LiNaS (space group No. 129), temperature: 300; Boltzmann equation in PET-MAD (on a structure that the potential relaxed and DFT didn't); phonon mean free path at which the normalized cumulative κ$_L$ reaches 0.5 (BTE with an MLFF, T = 300 K): 8.6 nm
KLiSe (space group P4/nmm), temperature: 300; Boltzmann equation in PET-MAD (on a structure that the potential relaxed and DFT didn't); phonon mean free path at which the normalized cumulative κ$_L$ reaches 0.5 (BTE with an MLFF, T = 300 K): 15.2 nm